r²SCAN with HSE06 band edges run on orthorhombic MgPdPt2O6 [Cmmm], vacant palladium site (Va_Pd) finished: number of unpaired spins in charge state 0 = 0.00, number of unpaired spins in charge state -1 = 1, number of unpaired spins in charge state -2 = 0.00
r²SCAN with HSE06 band edges run on CuBSe2 [Pna21], Br on Se's site, site 4a at 0.06 0.6 0.66 finished: number of unpaired spins in charge state +1 = 0.00, number of unpaired spins in charge state 0 = 1, number of unpaired spins in charge state -1 = 0.00
r²SCAN with HSE06 band edges run on α-quartz SiO2, boron dopant on a silicon site (B_Si) (remark: further charges may be stable) finished: number of unpaired spins in charge state 0 = 1, number of unpaired spins in charge state -1 = 0.00
r²SCAN with HSE06 band edges run on Mg2AsN3 [Cmc21], N vacancy, site 8b at 0.15 0.19 0.41 (remark: further charges may be stable) finished: number of unpaired spins in charge state +2 = 1, number of unpaired spins in charge state +1 = 0.00, number of unpaired spins in charge state 0 = 1
r²SCAN with HSE06 band edges run on trigonal Sc4In2O9 [P-3c1], nitrogen dopant on an oxygen site (N_O), crystallographic site 6f, (x, y, z) = (0.31, 0, 0.25) (remark: further charges may be stable) finished: number of unpaired spins in charge state +3 = 0.00, number of unpaired spins in charge state +2 = 1, number of unpaired spins in charge state 0 = 1, number of unpaired spins in charge state -1 = 0.00
r²SCAN with HSE06 band edges run on rhombohedral Y2ScInS6 [R3], manganese dopant on a scandium site (Mn_Sc) finished: number of unpaired spins in charge state +3 = 3, number of unpaired spins in charge state +1 = 3, number of unpaired spins in charge state 0 = 4, number of unpaired spins in charge state -1 = 5
r²SCAN with HSE06 band edges run on beta-Sr2SiO4 [P21/c], strontium self-interstitial (Sr_i) (remark: further charges may be stable) finished: number of unpaired spins in charge state +2 = 0.00, number of unpaired spins in charge state +1 = 1, number of unpaired spins in charge state 0 = 0.00
r²SCAN with HSE06 band edges run on hexagonal AgCuGa2O4 [P-6m2], oxygen self-interstitial (O_i) finished: number of unpaired spins in charge state +1 = 1, number of unpaired spins in charge state 0 = 2